Calculated properties

| Compound | Space group | Case | Theory | Result |
|---|---|---|---|---|
| Cr2AgTe4 | No. 227 | +1% (001) biaxial strain | DFT-PBEsol | DOS within ~0.4 eV of EF 0.329 states/eV per atom; spin polarisation near the Fermi level 37.81 %; largest local spin magnetic moment μ_spin 2.905 μB; E(ε) − E(0) 1.002 meV per atom; mean in-plane stress σ∥ (positive = tensile) 0.635 GPa |
| Ge11C | No. 156 | +1.6% (0001) biaxial strain | optB86b-vdW | DOS within ~0.4 eV of EF 0.094 states/eV per atom |
| TiTaWCo9 | No. 99 | - | DFT-PBEsol | DOS within ~0.4 eV of EF 1.042 states/eV per atom |
| Sb3B5N8 | No. 156 | - | r²SCAN+D3(BJ)-ATM+SOC | DOS within ~0.4 eV of EF 0.082 states/eV per atom |
| CdPb3Cu2O6 | No. 99 | lattice parameters set to CdSn3Cu2O6 values | DFT (r2SCAN) | DOS within ~0.4 eV of EF 0.211 states/eV per atom; spin polarisation near the Fermi level -7.97 % |
| TaVSn2S6TeSe | P3m1 | +2.4% biaxial strain in the (0001) plane, other dimensions held | rVV10 | DOS within ~0.4 eV of EF 0.436 states/eV per atom; spin polarisation near the Fermi level 37.87 %; largest local spin magnetic moment μ_spin 1.212 μB; E(ε) − E(0) 11.53 meV per atom; mean in-plane stress σ∥ (positive = tensile) 3.083 GPa |
| Bi2Te | No. 164 | lattice parameters set to Bi2Se values | PBE+D3 | DOS within ~0.4 eV of EF 0.423 states/eV per atom |
| KCo2Zn9 | No. 191 | - | DFT-PBEsol | DOS within ~0.4 eV of EF 0.539 states/eV per atom |
| TiNb3O8 | No. 71 | under biaxial strain of -3% in the (001) plane, other dimensions fixed | DFT-PBEsol | DOS within ~0.4 eV of EF 0.417 states/eV per atom; E(ε) − E(0) 41.34 meV per atom; mean in-plane stress σ∥ (positive = tensile) -20.67 GPa |
| Zr3CN2 | C2/m | C2/m order with 44% unlike pairs | DFT (r2SCAN) | DOS within ~0.4 eV of EF 0.275 states/eV per atom |
| Co2Ni3Si10 | No. 139 | -1.5% (001) biaxial strain | DFT-PBE | DOS within ~0.4 eV of EF 0.204 states/eV per atom |
| HfSnO2 | No. 150 | lattice parameters set to HfTiO2 values | DFT-PBE | DOS within ~0.4 eV of EF 0.342 states/eV per atom |